Simulation summary

compound, method, longest chlorine-silicon bond length in the adsorbate [Å]
SiCl4 adsorbed on the Si-terminated (112) surface of tetragonal WSi2, rev-vdW-DF2, 2.04